First-principles data

formula	space group	case	functional	result	experiment
OZn	-	+3.6% shear, axes [1$\bar{1}$00] and [11$\bar{2}$0]	PBEsol on HSE06 bands + SOC	spherically averaged electron mobility μ$_{n}$ (300 K) 340.2 cm2/V·s	unstrained OZn (adamantine, P63mc): electron mobility 200 cm²/(V s) (300 K, Hall mobility)
2H-WS2	P63/mmc	+1% uniaxial strain along [1-100]	PBEsol on HSE06 bands + SOC	spherically averaged electron mobility μ$_{n}$ (300 K) 118.8 cm2/V·s; electron mobility parallel to the applied stress at room temperature 135.7 cm2/V·s; average μ$_{e}$ perpendicular to the stress direction at room temperature 110.3 cm2/V·s; hole mobility at room temperature averaged over x, y and z 996.3 cm2/V·s; hole mobility along the stress direction at room temperature 1252 cm2/V·s; mean transverse hole mobility μ$_{h}$ (⊥ loading axis, T = 300 K) 868.5 cm2/V·s	-